Calculated properties

1. In2CTe [R3m]: WC (remark: doubtful: it includes the strain energy of another functional's geometry) formation energy from the elements 0.50 eV per atom
2. SrPbNb2O6 [P4/mmm, tetragonal], In at the Pb position (In(Pb)), 1 of 4 replaced: RPBE (remark: doubtful: it includes the strain energy of another functional's geometry) substitution energy E_sub -0.82 eV
3. Fe4Co3Pd [Im-3m, cubic]: DFT (LDA) largest local spin magnetic moment μ_spin 2.701 μB
4. tin dioxide [P3_221, trigonal]: DFT-PBEsol mass density 5.071 g/cm3, mean nearest-neighbour distance 1.957 Å, a 5.228 Å, lattice parameter c 6.256 Å, mean separation ⟨d⟩ between tin and its 4 closest neighbors 1.963 Å; vs experiment: SnO2 (P42/mnm): density 7 g/cm³ (288 to 298 K)
5. BiSbSTe2 [R3m, rhombohedral]: MACE-MPA-0+D3(BJ) (machine-learned potential) lowest q = 0 optical phonon frequency ν_opt (minus sign if imaginary) 51.57 cm-1
6. (110) α′-CoFe surface, film 4.0 angstroms in thickness: DFT-PBE surface energy 2.26 J/m^2
7. (11-20) Cd2Zn3S3Te2 surface [R3m, rhombohedral], film 4.1 angstroms in thickness: SevenNet-l3i5 (machine-learned potential) surface energy 0.12 J/m^2
8. (010) Sc2GaN3 surface [Immm, orthorhombic], film 6.7 angstroms in thickness: revPBE IP 3.95 eV
9. Ba3Sr [Fm-3m, cubic]: PET-OMAD-S (machine-learned potential) K0 9 GPa
10. SnGe2SiO8 [Pm, monoclinic]: TASK electron effective mass 0.32 m_0
11. CaMg4Y [F-43m, cubic], Mn at the Mg position (Mn(Mg)), 1 of 16 replaced: optB86b-vdW average DOS within approximately ±0.4 eV of the Fermi level 0.855 states/eV per atom, electron spin polarization in an energy window around EF -9.76 %, largest local spin magnetic moment μ_spin 3.656 μB
12. (010) GaAl2P3 surface [Imm2, orthorhombic], film 11.6 angstroms in thickness: DFT-PBEsol surface energy 1.03 J/m^2
13. RbO [Immm]: TPSS (remark: doubtful: it includes the strain energy of another functional's geometry) formation energy from the elements -1.01 eV per atom; vs experiment: formation enthalpy -472 kJ/mol for Rb2O2 (298 K)
14. HfZr3CN3 [Amm2, orthorhombic], neutral N on the C site (N(C)), 32-atom supercell, elemental reference states: SevenNet-0 (machine-learned potential) defect formation enthalpy ΔHf -1.37 eV
15. CdZnO2 [P3m1, trigonal], Ni at the Zn position (Ni(Zn)), 1 of 9 replaced: DFT-PBEsol a 3.375 Å, lattice parameter c 5.633 Å, average distance from the dopant site to its 4 nearest neighbors 1.948 Å, relative change in volume per atom -0.289 %
16. YAlO3 [R-3c], (11-20) surface, 10.6 Å film: WC (remark: doubtful: it includes the strain energy of another functional's geometry) surface energy 1.60 J/m^2